DFT results

R3̄m CdCl₂(0001)/Fd3̄m Ge(111) interface / r2SCAN+rVV10 / work of separation 0.324 J/m² / shortest distance across 3.64 Å / interface dipole -0.125 eV
Pm3̄n W(110)/Fd3̄m Ge(110) interface, lattice match 2 / r2SCAN+rVV10 (remark: this method failed a lab check: work of separation) / work of separation 3.92 J/m²
Pmmn Cu₃Al(100)/R3̄m B(112̄0) interface, lattice match 3 / r2SCAN+rVV10 (remark: this method failed a lab check: work of separation) / work of separation 2.45 J/m²
R3̄m PdCoO₂(011̄2)/Fm3̄m ThN(111) interface / r2SCAN+rVV10 / work of separation 4.68 J/m² / shortest distance across 2.27 Å / contact potential 1.27 eV
Im3̄m Cs(100)/Fm3̄m TiN(100) interface / r2SCAN+rVV10 / work of separation 0.342 J/m² / shortest distance across 3.28 Å / contact potential -0.719 eV
P2/c ScNbO₄(111̄)/Pmn2₁ AgCu₂PS₄(010) interface / r2SCAN+rVV10 / work of separation 0.601 J/m² / shortest distance across 2.01 Å / interface dipole -0.206 eV
R3̄m RbNdS₂(101̄4)/Pm3̄m SrTiO₃(100) interface / r2SCAN+rVV10 / work of separation 0.802 J/m² / shortest distance across 2.43 Å / interface dipole -0.424 eV
P42/mnm ZnF2(110) on I41/amd ZrSiO4(100) / r2SCAN+rVV10 / work of separation 0.828 J/m² / shortest distance across 2.09 Å / interface dipole 1.26 eV
Cmc2₁ Zn₂PN₃(100)/P6₃mc GaN(101̄0) interface / r2SCAN+rVV10 / work of separation 1.55 J/m² / shortest distance across 1.99 Å / interface dipole -0.721 eV
C2/c SrGeO3(10-1) on F-43m BeS(100) / r2SCAN+rVV10 / work of separation 1.12 J/m² / shortest distance across 1.50 Å / interface dipole 0.0469 eV
Fm3̄m MgO(100)/P3̄m1 CaMg₂As₂(0001) interface, lattice match 2 / r2SCAN+rVV10 / work of separation 0.612 J/m² / shortest distance across 2.09 Å / interface dipole -1.08 eV
I4/mmm Ba4As2O(001) on R-3m Bi2GeTe4(0001) / r2SCAN+rVV10 / work of separation 0.508 J/m² / shortest distance across 3.56 Å / interface dipole -1.35 eV
P6₃/mmc Zr₃Al₃C₅(0001)/P6₃mc ZnO(0001)B interface, lattice match 2 / r2SCAN+rVV10 (remark: this method failed a lab check: work of separation) / work of separation 4.42 J/m²
Fm3̄m Na₂O(111)/R3̄m Al₄C₃(0001) interface / r2SCAN+rVV10 / work of separation 0.543 J/m² / shortest distance across 1.89 Å / interface dipole -2.68 eV
Fm3̄m Co₂FeAl(111)/Fm3̄m MgO(100) interface, lattice match 2 / r2SCAN+rVV10 (remark: this method failed a lab check: work of separation) / work of separation 1.02 J/m²
P4̄m2 InGaP₂(100) [zincblende (110)]/P6₃/mmc WSe₂(0001) interface, lattice match 2 / r2SCAN+rVV10 / work of separation 0.287 J/m² / shortest distance across 3.37 Å / interface dipole 0.155 eV
Pnma BaBr₂(100)/P6₃/mmc BaNiO₃(112̄0) interface / r2SCAN+rVV10 / work of separation 1.04 J/m² / shortest distance across 2.57 Å / interface dipole 2.00 eV
Fm3̄m Au(111)/P6̄m2 InSe(0001) interface, lattice match 2 / r2SCAN+rVV10 (remark: this method failed a lab check: work of separation) / work of separation 0.595 J/m²
Fm3̄m Au(100)/Cmc2₁ Ag₂GeS₃(110) interface / r2SCAN+rVV10 (remark: this method failed a lab check: work of separation) / work of separation 1.25 J/m²
P63/mmc TaS2(0001) on Fm-3m InTe(100), fit 3 / r2SCAN+rVV10 / work of separation 0.556 J/m² / shortest distance across 2.83 Å / contact potential 1.65 eV
Fm3̄m Au(100)/R3̄m CuGaO₂(011̄2) interface / r2SCAN+rVV10 (remark: this method failed a lab check: work of separation) / work of separation 1.16 J/m²
Pca2₁ HfO₂(110)/R3̄m KPrS₂(101̄4) interface / r2SCAN+rVV10 / work of separation 0.985 J/m² / shortest distance across 2.31 Å / interface dipole -0.252 eV
Pm3̄m TbMg(110)/Fm3̄m CoSi₂(110) interface / r2SCAN+rVV10 / work of separation 3.85 J/m² / shortest distance across 2.67 Å / contact potential -1.30 eV
Im-3m Mo(110) on Pmn21 WTe2(001) / r2SCAN+rVV10 / work of separation 1.55 J/m² / shortest distance across 2.71 Å / contact potential -0.0651 eV
Pm3̄m BaZrO₃(100)/I4/mmm Ba₃In₂O₆(001) interface / r2SCAN+rVV10 / work of separation 2.68 J/m² / shortest distance across 2.07 Å / interface dipole 0.873 eV
P63/mmc BN(0001) on F-43m SiGe(110) / r2SCAN+rVV10 / work of separation 0.262 J/m² / shortest distance across 3.40 Å / interface dipole -0.341 eV
P3̄m1 MgCl₂(0001)/Fd3̄m Ge(111) interface / r2SCAN+rVV10 / work of separation 0.242 J/m² / shortest distance across 3.60 Å / interface dipole -0.570 eV
I4/m Ti5Se4(110) on Fm-3m TaC(100) / r2SCAN+rVV10 / work of separation 1.08 J/m² / shortest distance across 2.16 Å / contact potential 0.117 eV
P3̄1m Li₂ZrF₆(101̄1)/Pnna BiNbO₄(110) interface / r2SCAN+rVV10 / work of separation 0.840 J/m² / shortest distance across 1.94 Å / interface dipole 1.23 eV
Pm-3m HoTl(111) on Pmc21 AlGaN2(010) [wurtzite (10-10)] / r2SCAN+rVV10 (remark: this method failed a lab check: work of separation) / work of separation 2.18 J/m²
Fm3̄m SrF₂(111)/I4/mmm Ba₂ZnN₂(101) interface / r2SCAN+rVV10 / work of separation 0.403 J/m² / shortest distance across 2.67 Å / interface dipole 1.18 eV
I4/mcm CuAl₂(110)/Pmc2₁ AlGaN₂(100) [wurtzite (11-20)] interface / r2SCAN+rVV10 (remark: this method failed a lab check: work of separation) / work of separation 2.26 J/m²